First-principles data

Task: estimate the r2SCAN+rVV10 result for hexagonal boron tribromide (space group P63/m, No. 176).
Answer: distance to the next valence band 0.00 eV

Task: estimate the r2SCAN+rVV10 result for IrTe2Cl (space group R3m).
Answer: distance to the next valence band 0.00 eV

Task: estimate the r2SCAN+rVV10 result for monoclinic In4SiS4 (space group Cc, No. 9).
Answer: distance to the next valence band 0.49 eV

Task: estimate the DFT-r2SCAN result for α-osmium tetraphosphide (space group P21/c, No. 14).
Answer: distance to the next valence band 0.00 eV

Q: What does DFT-r2SCAN give for tetragonal YLiOSe (space group P4/nmm, No. 129)?
A: The distance to the next valence band is 0.00 eV.

Q: What does DFT-r2SCAN give for CuIn5S8 (space group P-42m)?
A: The distance to the next valence band is 0.00 eV.

Task: estimate the DFT-r2SCAN result for rhombohedral HfLi2TeO6 (space group R3, No. 146).
Answer: distance to the next valence band 0.00 eV

Q: What does DFT-r2SCAN give for rhombohedral YRbO2 (space group R-3m, No. 166)?
A: The distance to the next valence band is 0.00 eV.

Q: What does DFT-r2SCAN give for orthorhombic FrN2H5 (space group Pnma, No. 62)?
A: The distance to the next valence band is 0.00 eV.

Task: estimate the DFT-r2SCAN result for monoclinic La2SbO5F (space group P21/c, No. 14).
Answer: distance to the next valence band 0.00 eV

Task: estimate the DFT-r2SCAN result for monoclinic GaIn2Na3O6 (space group C2/m, No. 12).
Answer: distance to the next valence band 0.00 eV

Q: What does r2SCAN+rVV10 give for ZnScInTe3 (space group Cmcm)?
A: The distance to the next valence band is 0.38 eV.

Q: What does r2SCAN+rVV10 give for monoclinic C13H23ClO (space group P21, No. 4)?
A: The distance to the next valence band is 0.00 eV.

Task: estimate the DFT-r2SCAN result for BaCu2ZrS4 (space group I222).
Answer: distance to the next valence band 1.16 eV

Task: estimate the r2SCAN+rVV10 result for monoclinic C9H19O4PSi (space group P21, No. 4).
Answer: distance to the next valence band 0.00 eV

Q: What does r2SCAN+rVV10 give for triclinic C9H11FN2O3 (space group P-1, No. 2)?
A: The distance to the next valence band is 0.17 eV.

Q: What does r2SCAN+rVV10 give for rhombohedral BiNa3Cl6 (space group R-3, No. 148)?
A: The distance to the next valence band is 0.60 eV.

Task: estimate the r2SCAN+rVV10 result for triclinic C3H4N3ORbS3 (space group P-1, No. 2).
Answer: distance to the next valence band 0.08 eV

Task: estimate the DFT-r2SCAN result for Rb2Ni3S4 (space group P63/mmc).
Answer: distance to the next valence band 0.00 eV

Q: What does r2SCAN+rVV10 give for monoclinic SnRb3S3 (space group C2/m, No. 12)?
A: The distance to the next valence band is 0.54 eV.

Task: estimate the DFT-r2SCAN result for tetragonal ZrCd2F8 (space group I-42m, No. 121).
Answer: distance to the next valence band 0.05 eV

Task: estimate the r2SCAN+rVV10 result for triclinic C18H16N14O2Zn (space group P-1, No. 2).
Answer: distance to the next valence band 0.11 eV

Task: estimate the DFT-r2SCAN result for orthorhombic Nd6N3S4Br (space group Pnma, No. 62).
Answer: distance to the next valence band 0.00 eV

Q: What does DFT-r2SCAN give for cubic MgEr2S4 (space group Fd-3m, No. 227)?
A: The distance to the next valence band is 0.00 eV.

Q: What does r2SCAN+rVV10 give for Cs2SnBr5Cl (space group I4mm)?
A: The distance to the next valence band is 0.06 eV.

Task: estimate the DFT-r2SCAN result for monoclinic strontium hexahydroxozincate (space group P21/c, No. 14).
Answer: distance to the next valence band 0.05 eV

Task: estimate the DFT-r2SCAN result for trigonal HfAl2Ba3O8 (space group P-3m1, No. 164).
Answer: distance to the next valence band 0.00 eV

Task: estimate the DFT-r2SCAN result for CsGaF4 (space group P4/mmm).
Answer: distance to the next valence band 0.00 eV

Q: What does DFT-r2SCAN give for orthorhombic calcium orthogermanate (space group Pnma, No. 62)?
A: The distance to the next valence band is 0.00 eV.

Q: What does r2SCAN+rVV10 give for triclinic C16H16BClFeO3 (space group P-1, No. 2)?
A: The distance to the next valence band is 0.00 eV.

Q: What does r2SCAN+rVV10 give for Cs2Rb2HgSb2 (space group R-3m)?
A: The distance to the next valence band is 0.25 eV.

Task: estimate the r2SCAN+rVV10 result for rhombohedral InNaI2 (space group R3m, No. 160).
Answer: distance to the next valence band 1.09 eV